* wurtzite gallium nitride, complex formed by a substitutional B impurity at the Ga site and a Ga vacancy, net spin 3 μB at charge 0 and 2 μB at charge -1, in a metastable form at charge -1: r2SCAN + one-dimensional multiphonon theory with HSE06 coupling (remark: the spin is unsure; from an extrapolated curve; such values missed their lab check badly, and real capture can be far faster) direct multiphonon electron capture cross-section at 300 K, charge state 0 2.9e-24 cm²
* monoclinic hafnium oxide in P2_1/c, #14, Mo interstitial, net spin 1 μB at charge -3 and 0 μB at charge -4: HSE06 + one-dimensional multiphonon theory (remark: one charge is never the lowest (negative U); the repulsion is overstated; such values missed their lab check badly, and real capture can be far faster) direct multiphonon electron capture cross-section at 300 K, charge state -3 3.4e-24 cm², direct multiphonon electron capture cross-section at 450 K, charge state -3 2e-22 cm², electron trapping coefficient at 300 K via direct multiphonon emission, trap charge state -3 prior to capture 3.2e-17 cm³/s, thermal activation energy of σn near 300 K, electron capture at q = -3 0.30 eV
* α-quartz silica in P3_221, #154, complex formed by a substitutional As impurity at the Si site and a H interstitial, net spin 1 μB at charge +1 and 0 μB at charge 0, in a metastable form at charge 0: r2SCAN + one-dimensional multiphonon theory with HSE06 coupling (remark: one charge is never the lowest (negative U); depends on where the coupling is taken; such values missed their lab check badly, and real capture can be far faster) hole trapping cross-section at 300 K, direct multiphonon mechanism, trap charge 0 before capture 5.9e-15 cm²
* zinc blende SiGe, substitutional Tc impurity at the Si site, an ordered alloy, net spin 1 μB at charge 0 and 0 μB at charge -1: r2SCAN + one-dimensional multiphonon theory with HSE06 coupling (remark: from an extrapolated curve; other routes probably dominate; such values missed their lab check badly, and real capture can be far faster) hole trapping cross-section at 300 K, direct multiphonon mechanism, trap charge -1 before capture 2.3e-21 cm²
* HZO in Pc, #7, Zr vacancy, net spin 1 μB at charge -1 and 0 μB at charge -2: r2SCAN + one-dimensional multiphonon theory with HSE06 coupling (remark: such values missed their lab check badly, and real capture can be far faster) direct multiphonon electron capture cross-section at 300 K, charge state -1 4.1e-24 cm²
* c-silicon, complex formed by Au on a lattice site and Te on a lattice site, net spin 2 μB at charge +1 and 1 μB at charge 0: HISS + one-dimensional multiphonon theory with HSE06 coupling (remark: the spin is unsure; from an extrapolated curve; such values missed their lab check badly, and real capture can be far faster) hole trapping cross-section at 300 K, direct multiphonon mechanism, trap charge 0 before capture 1.8e-18 cm²
* 4H-SiC in P63mc, Cl on C's site next to a vacancy of C, on the quasi-cubic site of C and the quasi-cubic site of C, net spin 0 μB at charge +3 and 1 μB at charge +2, in a metastable form at charge +3: DD-r2SCAN + one-dimensional multiphonon theory with HSE06 coupling (remark: from an extrapolated curve; other routes probably dominate; such values missed their lab check badly, and real capture can be far faster) direct multiphonon electron capture cross-section at 300 K, charge state +3 4.3e-24 cm²
* IGZO in P2/m, #10, substitutional Os impurity at the Ga site, with its cations ordered, net spin 2 μB at charge +1 and 3 μB at charge 0: HISS + one-dimensional multiphonon theory with HSE06 coupling (remark: a lower electronic state was found; other routes probably dominate; near or past the s-wave limit, so it only shows fast capture; such values missed their lab check badly, and real capture can be far faster) direct multiphonon electron capture cross-section at 300 K, charge state +1 9.9e-14 cm²
* β-Ga2O3 in C2/m, vacancy of O next to interstitial H, on the O site with 3 Ga neighbours at a mean 1.91 Å, net spin 1 μB at charge +2 and 0 μB at charge +1, in a metastable form at charge +2: HSE06 + one-dimensional multiphonon theory (remark: one charge is never the lowest (negative U); the pair isn't bound at some charges; other routes probably dominate; such values missed their lab check badly, and real capture can be far faster) direct multiphonon electron capture cross-section at 300 K, charge state +2 2.7e-23 cm², direct multiphonon electron capture cross-section at 450 K, charge state +2 9.9e-22 cm², electron trapping coefficient at 300 K via direct multiphonon emission, trap charge state +2 prior to capture 6e-16 cm³/s, thermal activation energy of σn near 300 K, electron capture at q = +2 0.21 eV
* alpha-Al2O3 in R-3c, vacancy of O, net spin 1 μB at charge -1 and 0 μB at charge -2: r2SCAN + one-dimensional multiphonon theory with HSE06 coupling (remark: one charge is never the lowest (negative U); one charge would lose its carrier to a band; such values missed their lab check badly, and real capture can be far faster) direct multiphonon electron capture cross-section at 300 K, charge state -1 3.3e-24 cm²
* monoclinic zirconia in P2_1/c, #14, Zr vacancy, net spin 1 μB at charge -3 and 0 μB at charge -4: DD-r2SCAN + one-dimensional multiphonon theory with HSE06 coupling (remark: one charge is never the lowest (negative U); the carrier changes its orbital on the way; the host also self-traps holes; from an extrapolated curve; near or past the s-wave limit, so it only shows fast capture; such values missed their lab check badly, and real capture can be far faster) hole trapping cross-section at 300 K, direct multiphonon mechanism, trap charge -4 before capture 1.3e-14 cm²
* β-silicon nitride in P6_3/m, #176, N vacancy, on the N site with 3 Si neighbours at a mean 1.74 Å, net spin 1 μB at charge 0 and 0 μB at charge -1, in a metastable form at charge 0: HSE06 + one-dimensional multiphonon theory (remark: other routes probably dominate; such values missed their lab check badly, and real capture can be far faster) hole trapping cross-section at 300 K, direct multiphonon mechanism, trap charge -1 before capture 1.8e-20 cm², hole trapping cross-section at 150 K, direct multiphonon mechanism, trap charge -1 before capture 1.4e-20 cm², hole trapping cross-section at 450 K, direct multiphonon mechanism, trap charge -1 before capture 4.8e-20 cm², nonradiative hole capture coefficient at 300 K, direct multiphonon emission, for a centre initially in charge state -1 2.1e-13 cm³/s, activation energy of the hole capture cross section near 300 K for charge state -1 0.04 eV
* bixbyite In2O3 in Ia-3, Ga on In's site, on the In site with 6 O neighbours at a mean 2.18 Å, net spin 1 μB at charge +1 and 0 μB at charge 0: DD-r2SCAN + one-dimensional multiphonon theory with HSE06 coupling (remark: other routes probably dominate; such values missed their lab check badly, and real capture can be far faster) direct multiphonon electron capture cross-section at 300 K, charge state +1 3.6e-19 cm²